InAl4PSb4 (space group I-4), (100) surface, 19.2 Å film by r2SCAN → mean nearest-neighbor separation 2.569 Å, slab thickness between the outermost nuclei 18.56 Å, minimum atomic pair distance r_min 2.390 Å
orthorhombic Ba2CaS3 (space group Immm, no. 71), (100)-oriented surface, slab thickness = 4.3 Å by HSE06 → mean nearest-neighbor separation 2.815 Å, slab thickness between the outermost nuclei 4.668 Å, minimum atomic pair distance r_min 2.690 Å
tetragonal Hf2N5TiZr2 (space group I4mm, no. 107), (110)-oriented surface, slab thickness = 9.0 Å by r2SCAN → mean nearest-neighbor separation 2.147 Å, slab thickness between the outermost nuclei 7.003 Å, minimum atomic pair distance r_min 2.006 Å
monoclinic ClCuSeTe (space group P2_1/c, no. 14), isolated sheet, 2 ML by HSE06+D3 → mean nearest-neighbor separation 2.396 Å, vertical distance between the top and bottom atoms 8.238 Å, mean layer spacing 5.358 Å
InGaAl2P4 (space group I-42m), (100) surface, 5.6 Å film by HSE06 → mean nearest-neighbor separation 2.376 Å, slab thickness between the outermost nuclei 5.182 Å, minimum atomic pair distance r_min 2.243 Å
tetragonal Ca5GaZn4 (space group P4/mmm, no. 123), (101)-oriented surface, slab thickness = 14.2 Å by r2SCAN → mean nearest-neighbor separation 2.963 Å, slab thickness between the outermost nuclei 13.49 Å, minimum atomic pair distance r_min 2.544 Å
hexagonal Mo2N4NbTi (space group P-6m2, no. 187), (11-20)-oriented surface, slab thickness = 7.1 Å by r2SCAN → mean nearest-neighbor separation 2.057 Å, slab thickness between the outermost nuclei 5.739 Å, minimum atomic pair distance r_min 1.928 Å
rhombohedral In2NTi2 (space group R-3m, no. 166), (11-20)-oriented surface, slab thickness = 6.2 Å by r2SCAN → mean nearest-neighbor separation 2.336 Å, slab thickness between the outermost nuclei 4.891 Å, minimum atomic pair distance r_min 1.931 Å
tetragonal AuPt2 (space group I4/mmm, no. 139), (100)-oriented surface, slab thickness = 4.2 Å by PBEsol → mean nearest-neighbor separation 2.664 Å, slab thickness between the outermost nuclei 2.843 Å, minimum atomic pair distance r_min 2.548 Å
Co2PtNi2Al5 (space group P4/mmm), (110) surface, 4.0 Å film by r2SCAN → mean nearest-neighbor separation 2.428 Å, slab thickness between the outermost nuclei 2.191 Å, minimum atomic pair distance r_min 2.400 Å
hexagonal BaCeN2 (space group P6_3/mmc, no. 194), (11-20)-oriented surface, slab thickness = 9.1 Å by HSE06 → mean nearest-neighbor separation 2.361 Å, slab thickness between the outermost nuclei 8.695 Å, minimum atomic pair distance r_min 2.225 Å
rhombohedral In2O6SnSr (space group R-3, no. 148), (11-20)-oriented surface, slab thickness = 8.3 Å by HSE06 → mean nearest-neighbor separation 2.099 Å, slab thickness between the outermost nuclei 7.271 Å, minimum atomic pair distance r_min 1.965 Å
monoclinic Cu2Pd2Sn (space group C2/m, no. 12), (110)-oriented surface, slab thickness = 10.1 Å by r2SCAN → mean nearest-neighbor separation 2.567 Å, slab thickness between the outermost nuclei 9.114 Å, minimum atomic pair distance r_min 2.479 Å
tetragonal Al2Cu5Si (space group I4/mmm, no. 139), (100)-oriented surface, slab thickness = 5.6 Å by r2SCAN → mean nearest-neighbor separation 2.444 Å, slab thickness between the outermost nuclei 4.110 Å, minimum atomic pair distance r_min 2.354 Å
orthorhombic BNU (space group Cmcm, no. 63), (100)-oriented surface, slab thickness = 3.5 Å by r2SCAN → mean nearest-neighbor separation 1.769 Å, slab thickness between the outermost nuclei 1.682 Å, minimum atomic pair distance r_min 1.528 Å
monoclinic AgGaOS (space group P2_1/c, no. 14), (110)-oriented surface, slab thickness = 9.2 Å by r2SCAN → mean nearest-neighbor separation 2.077 Å, slab thickness between the outermost nuclei 8.415 Å, minimum atomic pair distance r_min 1.760 Å